DFT results

Compound	Method	Remark	Common logarithm of the rate constant of the forward reaction in s⁻¹ per site, at 200 °C and unit coverages	Common logarithm of the rate constant of the forward reaction in s⁻¹ per site, at 300 °C and unit coverages	Common logarithm of the rate constant of the forward reaction in s⁻¹ per site, at 400 °C and unit coverages	Common logarithm of the rate constant of the back reaction in s⁻¹ per site, at 300 °C and unit coverages
cyclo[CH(O)CHCHCHCH]* + O* → cyclo[CCHCH(O)CHCH]* + OH* on Rh(100)	harmonic transition-state theory on optB88-vdW//rev-vdW-DF2	the same calculation in rev-vdW-DF2 missed its lab check on barriers	-2.1	0.5	2.3	4.6